substitutional Pt on the Ti site 4.2 Å below the Si-terminated C49-TiSi2(021) surface, axes a < c < b by r2SCAN+rVV10 on rescaled rev-vdW-DF2 geometries (remark: the same calculation in rev-vdW-DF2 missed its lab check on pure metals; the real surface would probably be partly covered by its own adatoms) => Pt_Ti defect formation energy with chemical potentials from solid Pt and solid Ti 2.77 eV, seg. energy (ref. like site at depth 4.5 Å, negative favors this site) 0.19 eV
the gas-phase dissociative electron attachment e⁻ + TiCp(NH2) → Ti(NH2)⁻ + Cp by CCSD(T)//ωB97X-D3(BJ) (remark: not checked against measurements) => thermochemical threshold at 0 K 3.83 eV
a-InGaZnO4 (cooling rate 3 K/ps), O atom (bonded to 1 In, 1 Ga and 1 Zn; 2.98 Å from the defect) at an O vacancy holding one H (charge -1; as H on metal; the missing O was bonded to 2 In and 1 Zn; nearest metals Zn at 1.4 Å, Ga at 1.5 Å, In at 2.4 Å, Zn at 2.9 Å and Zn at 3.5 Å) by LAK on r2SCAN geometries (remark: such values missed their lab check; a learned potential made the glass; metals trap two of the electrons, and in HSE06 such forms are almost never as stable as charge +1) => ¹⁷O NMR quadrupolar coupling parameter C_Q 3.96 MHz
4H-SiC (P63mc), Mg on Si's site next to a vacancy of C, 4H polytype, charge -1, spin 1/2, on the hexagonal site of C and the quasi-cubic site of Si, about Cs symmetry, nucleus: Si with 4 C at 1.88 to 1.89 Å, 3.01 Å from the atom with the most spin by HSE06 (remark: the isotropic part lacks core polarization) => ²⁹Si isotropic hf coupling (Axx + Ayy + Azz)/3 -28.8 MHz, axial spin-dipolar term b of the ²⁹Si A-tensor (A∥ = a_iso + 2b) -2.66 MHz